Simulation summary

Compound	Functional	Remark	Migration barrier of the Mn interstitial or interstitialcy (along [11-3]) [eV]
grain-boundary diffusion of Mn along the Σ11 (332)[1-10] symmetric tilt boundary of fcc Cu	RPBE	the same calculation in r2SCAN missed its lab check; may depend on the cell's width	1.27